* cubic Sn3As4 [P-43m, No. 215], temperature: 900, bands: hse06, carriers: holes, doping: 19: AMSET without the carriers' screening of phonons (r2SCAN's bands fitted to HSE06's, with spin-orbit coupling) mobility of holes at 900 K by AMSET 40 cm²/(V s), mobility of holes at 900 K by AMSET along the second-best axis 40 cm²/(V s), share of polar phonons in the pure crystal's scattering of holes at 900 K 61 %, rate at which polar phonons scatter holes in the pure crystal at 900 K 39.2 per ps, mobility with 10¹⁹ holes per cm³ at 900 K by AMSET 34 cm²/(V s), conductivity with 10¹⁹ holes per cm³ at 900 K by AMSET 55 S/cm
* monoclinic HfCu2Se3 [C2/m, No. 12], temperature: 900, bands: hse06, carriers: holes, doping: 19: AMSET without the carriers' screening of phonons (r2SCAN's bands fitted to HSE06's, with spin-orbit coupling) mobility of holes at 900 K by AMSET 7 cm²/(V s), mobility of holes at 900 K by AMSET along the second-best axis 5 cm²/(V s), share of polar phonons in the pure crystal's scattering of holes at 900 K 96 %, rate at which polar phonons scatter holes in the pure crystal at 900 K 197.4 per ps, mobility with 10¹⁹ holes per cm³ at 900 K by AMSET 7 cm²/(V s), conductivity with 10¹⁹ holes per cm³ at 900 K by AMSET 10 S/cm
* tetragonal magnesium antimonide [I-42d, No. 122], temperature: 900, bands: hse06, carriers: holes, doping: 19: AMSET without the carriers' screening of phonons (r2SCAN's bands fitted to HSE06's, with spin-orbit coupling) mobility of holes at 900 K by AMSET 13 cm²/(V s), mobility of holes at 900 K by AMSET along the second-best axis 13 cm²/(V s), share of polar phonons in the pure crystal's scattering of holes at 900 K 93 %, rate at which polar phonons scatter holes in the pure crystal at 900 K 178.9 per ps, mobility with 10¹⁹ holes per cm³ at 900 K by AMSET 12 cm²/(V s), conductivity with 10¹⁹ holes per cm³ at 900 K by AMSET 19 S/cm
* tetragonal Ag2CaGeTe4 [I-42m, No. 121], temperature: 900, bands: hse06, carriers: holes, doping: 19: AMSET without the carriers' screening of phonons (r2SCAN's bands fitted to HSE06's, with spin-orbit coupling) mobility of holes at 900 K by AMSET 11 cm²/(V s), mobility of holes at 900 K by AMSET along the second-best axis 11 cm²/(V s), share of polar phonons in the pure crystal's scattering of holes at 900 K 85 %, rate at which polar phonons scatter holes in the pure crystal at 900 K 149.3 per ps, mobility with 10¹⁹ holes per cm³ at 900 K by AMSET 10 cm²/(V s), conductivity with 10¹⁹ holes per cm³ at 900 K by AMSET 16 S/cm
* orthorhombic In4S3 [Pnnm, No. 58], temperature: 900, bands: hse06, carriers: holes, doping: 19: AMSET without the carriers' screening of phonons (r2SCAN's bands fitted to HSE06's, with spin-orbit coupling) mobility of holes at 900 K by AMSET 5 cm²/(V s), mobility of holes at 900 K by AMSET along the second-best axis 5 cm²/(V s), share of polar phonons in the pure crystal's scattering of holes at 900 K 92 %, rate at which polar phonons scatter holes in the pure crystal at 900 K 386.7 per ps, mobility with 10¹⁹ holes per cm³ at 900 K by AMSET 5 cm²/(V s), conductivity with 10¹⁹ holes per cm³ at 900 K by AMSET 8 S/cm
* tetragonal Al2GeS [I-42d, No. 122]: AMSET without the carriers' screening of phonons (r2SCAN's bands fitted to HSE06's, with spin-orbit coupling) mobility of holes at 900 K by AMSET 7 cm²/(V s), peak power factor with holes at 900 K by AMSET 38.1 μW/(cm K²), Seebeck coefficient with 10¹⁹ holes per cm³ at 900 K by AMSET 615 μV/K, peak figure of merit with holes at 900 K for an assumed lattice 1.75, mobility of holes at 900 K by AMSET along the second-best axis 6 cm²/(V s), rate at which polar phonons scatter holes in the pure crystal at 900 K 154.3 per ps